Simulation summary

## interstitial H in amorphous InGaZnO4 of low density (4.75 g/cm³)
DD-PBE0 results
remark: a learned potential made the glass; not checked against measurements; some of its traps are shallow in r2SCAN, and may ionise in a larger cell
standard deviation over sites of the transition level (+1/-1): 0.21 eV
standard deviation over sites of the transition level (+1/-1, after any downhill hop at each charge): 0.20 eV